{"formula": "Si(111) surface with each topmost Si atom bonded to one H atom", "case": "etch step (*Si)Si(OH)3 + HCl(g) → *SiH + SiCl(OH)3(g) (HCl breaking the last Si-Si back bond), 1.15 nm² supercell", "xc": "HSE06-D3(BJ)//r²SCAN+rVV10 with a CCSD(T) cluster correction", "remark": "not checked against measurements", "reactant adsorption energy (negative if bound) [eV]": -0.33, "net energy change from isolated reactants to isolated products [eV]": -0.71, "reaction energy ΔEr (free reactants to adsorbed products, desorption excluded) [eV]": -1.02, "energy required to desorb the volatile reaction product [eV]": 0.31}